[r2SCAN with spin–orbit coupling] VZnAsO₆ [P3̄1c], conduction-band electrons: absolute Seebeck coefficient S(T = 900 K) at doping level N = 1e+18 cm⁻³ = -756 μV K⁻¹, absolute Seebeck coefficient S(T = 900 K) at doping level N = 1e+19 cm⁻³ = -559 μV K⁻¹, absolute Seebeck coefficient S(T = 900 K) at doping level N = 1e+20 cm⁻³ = -364 μV K⁻¹, absolute Seebeck coefficient S(T = 900 K) at doping level N = 1e+21 cm⁻³ = -189 μV K⁻¹
[r2SCAN+rVV10] Cd5Te4S [R3m]: ω_max = 281 cm^-1, frequency of the uppermost LO branch as q → 0 = 281 cm^-1, mean phonon frequency = 112 cm^-1, ΘD from the first moment of the phonon DOS = 215 K, largest phonon band gap = 33 cm^-1, zero-point energy = 20.9 meV/atom
[DFT-r2SCAN] ZrMgN₂ [R3̄m], temperature: 600 K: phonon frequency below which 50% of the heat is carried for a grain size of 100 nm = 152 cm^-1, phonon frequency below which 90% of the heat is carried for a grain size of 100 nm = 395 cm^-1
[r2SCAN with spin–orbit coupling] Ag2In2Se3S [C2] (remark: The undoped crystal's own electrons and holes change the coefficient by 10 μV/K or more up to 10¹⁸ per cm³ at 600 K and up to 10¹⁹ at 900 K, and the second set's often at heavier doping and lower temperature too. Those values, of which some even have their sign reversed, hang on the gap, and on giving electrons and holes the same relaxation time. r2SCAN usually makes a gap too narrow. HSE06 gives these bands a gap of 1.15 eV): Seebeck coefficient along the maximum-conductivity direction at zero doping and T = 600 K = -363 μV K⁻¹, Seebeck coefficient along the maximum-conductivity direction at zero doping and T = 900 K = -264 μV K⁻¹, undoped Seebeck coefficient along the second-best conducting direction at 600 K = -415 μV K⁻¹, undoped Seebeck coefficient along the second-best conducting direction at 900 K = -284 μV K⁻¹, zero-doping Seebeck coefficient at 600 K in the third most conductive principal direction = -444 μV K⁻¹, zero-doping Seebeck coefficient at 900 K in the third most conductive principal direction = -299 μV K⁻¹